Computed values

Crystal; Symmetry; Case; Method; Result
orthorhombic La2Pt3GaSi4; C222, #21; lanthanum-site barium, 1/6 substitution; DFT-r2SCAN; density of states within about 0.4 eV of the Fermi level 0.329 states/eV per atom
hexagonal TaNb2MoS8; P-6m2, #187; neutral interstitial niobium, simulation box of 48 atoms; PBEsol+DMFT; "largest lasting moment of a d shell in the paramagnet 0.245 μB; largest instantaneous moment of a d shell 1.748 μB"
ZrAgZn2; Cmcm; -; DFT-PBEsol; density of states within about 0.4 eV of the Fermi level 0.509 states/eV per atom
hexagonal Ca3ZnAl3Ge2; P-62m, #189; neutral zinc antisite on the germanium site, simulation box of 27 atoms; DFT-PBEsol; density of states within about 0.4 eV of the Fermi level 0.341 states/eV per atom
tetragonal AgAlO2; I-42d, #122; (1 1 0) surface, 7.0 Å thick; r2SCAN+D3(BJ); ionization potential 5.93 eV
Zr2Co2Sn; -; (100)-oriented slab, slab thickness of about 11 Å, indexed in the ordered cell, Co atoms nearest the surface replaced with Fe; PBEsol+DMFT; "largest lasting moment of a d shell in the paramagnet 1.163 μB; largest instantaneous moment of a d shell 2.044 μB; mass enhancement of the quasiparticles 1.752"
PdNi2Zn3; -; (110)-oriented slab, film thickness ~8 Å; DFT-r2SCAN; work function 4.55 eV
monoclinic CsAg3Se2; C2/m, #12; (1 0 0) surface, 7.6 Å thick; DFT-r2SCAN; calculated band gap 0.77 eV